Computed values

KLiO in P4/nmm was studied in r²SCAN+rVV10, where its theoretical density equals 2.71 g/cm^3, its formation energy ΔE$_{cp}$ relative to the most competing phases equals 8 meV atom⁻¹ and its crystal binding energy relative to isolated atoms equals 3.40 eV atom⁻¹.
Ag$_4$SSe in Amm2 was studied in DD-RSH-CAM with spin-orbit coupling, where its calculated VBM–CBM gap equals 1.9 eV.
Within r²SCAN+rVV10, Cl$_3$FrGe in Cmc2$_1$ is found to have an E$_f$ of -1.6 eV atom⁻¹.
Ba3AcGaSi7 in P-6m2 was studied in r2SCAN meta-GGA, where its photon-energy span of the hyperbolic band equals 0.00 eV, its CIELAB chroma equals 14, its CIE 1976 lightness (L*) equals 66, its CIE a* equals 13, its CIELAB b* equals -5 and its minimum principal-axis plasma energy ħω_p,min equals 2.29 eV.
Within HSE06 hybrid DFT, Cl$_4$KSb in Cmc2$_1$ is found to have a calculated VBM–CBM gap of 1.6 eV.
NaTaMoO6 in R3 was studied in an independent-particle absorption spectrum (r²SCAN, shifted to G0W0's gap), where its Δn at 285 nm equals 0.270, its real part of the complex refractive index at 285 nm equals 3.04 and its calculated energy of the absorption threshold above the fundamental gap equals 0.11 eV.
Cl$_6$Ra$_2$Sr in P$\bar{6}$ was studied in r²SCAN+rVV10, where its atomic volume equals 29 Å3/atom.
BiP$_2$S$_6$Tl in P2$_1$ was studied in r²SCAN+rVV10, where its E$_f$ equals -0.4 eV atom⁻¹.
NaHoTi2O6 in Pmn21 was studied in r2SCAN meta-GGA (remark: without LO-TO splitting), where its highest Γ-point phonon frequency equals 806 1/cm.
CeO$_6$Th$_2$ in I4/mmm was studied in HSE06 hybrid DFT, where its calculated minimum direct band gap equals 3.48 eV.
Se$_4$SnZr in Cmc2$_1$ was studied in r²SCAN+rVV10, where its atomic volume equals 27 Å3/atom.
Ti2Ni2B3C2 in I4/mmm was studied in DFT (PBE), where its theoretical density equals 5.06 g/cm^3, its formation energy ΔE$_{cp}$ relative to the most competing phases equals 299 meV atom⁻¹, its crystal binding energy relative to isolated atoms equals 6.42 eV atom⁻¹ and its DOS at E$_F$ equals 0.51 per eV per atom.
Within HSE06 hybrid DFT, K$_2$O$_6$TiW in Fm$\bar{3}$m is found to have a calculated minimum direct band gap of 2.58 eV.
LuIn11P12S48 in P2 (nonmagnetic calculation) was studied in r²SCAN+rVV10, where its calculated VBM–CBM gap equals 2.4 eV.
Within DFT (PBEsol), HfPb$_5$TaTe in P4/nmm is found to have a min. plasma freq. over all directions of 1.95 eV, an intraband plasma frequency maximised over crystal directions of 5.66 eV, a root-mean-square Fermi speed ⟨v_F²⟩^(1/2) of 6.37 10⁵ m/s, a resistivity × mean free path (ρλ) of 15.5 10⁻¹⁶ Ω m², a ρλ figure of merit along the optimum axis of 11.2 10⁻¹⁶ Ω m² and a ρλ along the worst axis of 68.4 10⁻¹⁶ Ω m².
SbTeY in I4/mmm was studied in DFT (PBEsol), where its net magnetization equals 0.0 μB/atom.